Simulation summary

Formula  Space group  Case  Functional  Remark  Result  experiment
Al₅N₆Y  C2/m  -  PET-MAD-S 1.6 (machine-learned potential)  -  ΔE_f -1.4 eV atom⁻¹  -
InGa2ScN4  P3m1  (11-20) surface, 6.7 Å film  DFT (LDA)  doubtful: it includes the strain energy of another functional's geometry  E_surf 1.6 J/m2  -
NiPdSi₂  Pmc2₁  -  DFT (PBE)  -  lattice parameter a 3.399 Å; length of lattice vector b 5.928 Å; c-axis length 5.409 Å; crystallographic density D_x 6.742 g cm⁻³; average nearest-neighbor distance ⟨d_NN⟩ 2.348 Å; shortest interatomic distance d_min 2.325 Å  -
wurtzite MgO  P63mc  (10-10) surface, 14.3 Å film  hybrid DFT (HSE06)  -  EA 2.2 eV  MgO (Fm-3m): electron affinity 1 eV
Ga3AlPAs3  Cm  (010) surface, 7.9 Å film  DFT (PBEsol)  -  E_surf 0.7 J/m2  -
Ba3Ac  P63/mmc  Y substituting for Ba, 1 in 18  DFT (PBEsol)  -  substitutional energy 0.5 eV  -
LaNdO₃  P3m1  (11-20) face, 3.8 Å thick layer  DFT (LDA)  -  average nearest-neighbor distance ⟨d_NN⟩ 2.184 Å; z_max − z_min of the slab's atomic positions 2.116 Å; shortest interatomic distance d_min 2.149 Å  -
Ag₂Al₄MoTi  P4/mmm  Ta_Mo, substitution level 1/4  DFT (PBEsol)  -  substitutional energy 0.4 eV  -
CoPd₂RuSi₈  R-3m  -  PET-OMat-S (machine-learned potential)  -  mean atomic volume 15 Å³ per atom  -
ordered ZnS₀.₅Se₀.₅  P6₃mc  Ga_Zn (next to 1 S and 3 Se), substitution level 1/16  PBE+D3(BJ)  doubtful: it includes the strain energy of another functional's geometry  substitutional energy 1.4 eV  -
NbSi₄Ti  F222  neutral Va_Ti, supercell size: 36 atoms, reference: pure elements  DFT (PBE)  -  energy of formation 3.9 eV  -
GaIrTh  P31m  neutral Va_Th, supercell size: 27 atoms, reference: pure elements  DFT (r2SCAN)  -  energy of formation 4.4 eV  -